First-principles data

AcCu2GeSi (space group I4mm) | r²SCAN | DOS at E_F: 0.29 per eV per atom
Sc4MnAl3 (space group Pmmm) | r²SCAN | DOS at E_F: 0.58 per eV per atom
Zr2Ni2Ga (space group Immm) | r²SCAN | DOS at E_F: 0.70 per eV per atom
Pd4B (space group I41/amd) | r²SCAN | DOS at E_F: 0.32 per eV per atom
La2In3Si2 (space group C2/m) | r²SCAN | DOS at E_F: 0.35 per eV per atom
Nb4C2AsP (space group P-6m2) | r²SCAN | DOS at E_F: 0.35 per eV per atom
Y3Ni3Ga8 (space group C2/m) | r²SCAN | DOS at E_F: 0.36 per eV per atom
YMn4B (space group P6/mmm) | r²SCAN | DOS at E_F: 0.83 per eV per atom
Sc2IrPd3Si4 (space group P-4m2) | r²SCAN | DOS at E_F: 0.38 per eV per atom
LaAg2Bi2 (space group Cmcm) | r²SCAN+rVV10 | DOS at E_F: 0.26 per eV per atom
PrRu2Si2 (space group I4/mmm) | r²SCAN | DOS at E_F: 0.41 per eV per atom
Nb5VW4 (space group P4/mmm) | r²SCAN | DOS at E_F: 0.79 per eV per atom
BaMgRhAl2 (space group P4/mmm) | r²SCAN | DOS at E_F: 0.36 per eV per atom
Hf6Rh5Pd (space group Immm) | r²SCAN | DOS at E_F: 0.65 per eV per atom
MgPdAg2 (space group P4/mmm) | r²SCAN | DOS at E_F: 0.24 per eV per atom
La2NiRhSi4 (space group Amm2) | r²SCAN | DOS at E_F: 0.50 per eV per atom
Bi4Mn6O19 (space group I23) | r²SCAN+U | DOS at E_F: 0.36 per eV per atom
HfTaC2 (space group R-3m) | r²SCAN | DOS at E_F: 0.27 per eV per atom
MgNi5Al6 (space group Cmmm) | r²SCAN | DOS at E_F: 0.29 per eV per atom
SiBiP (space group Pc) | r²SCAN+rVV10 | DOS at E_F: 0.14 per eV per atom
TaRuRhPd (space group Pmmm) | r²SCAN | DOS at E_F: 0.64 per eV per atom
Ca3Mg4Ga4 (space group Immm) | r²SCAN | DOS at E_F: 0.56 per eV per atom
ZnGa7Al4 (space group P-1) | r²SCAN | DOS at E_F: 0.36 per eV per atom
Cr3Ni7 (space group C2/m) | r²SCAN | DOS at E_F: 1.13 per eV per atom